Computed values

- H-terminated Si(111) (one H per surface Si) after addition of 0.9 HF per nm², recoil ejection of SiF from the surface, single trajectory, recoil energy 9.024 eV, whole SiF group kicked along the outward surface normal, 3 Si–Si bonds to the surface, group's Si atom 1.63 Å below the topmost atom, 1.15 nm² cell, 0 K: r2SCAN molecular dynamics Δz(SiF, t = 8.76 fs) 0.53 Å, Δz(SiF, t = 17.76 fs) 1.02 Å, Δz(SiF, t = 29.76 fs) 1.56 Å, Δz(SiF, t = 43.26 fs) 2.01 Å, Δz(SiF, t = 62.76 fs) 2.51 Å, Δz(SiF, t = 88.26 fs) 3.02 Å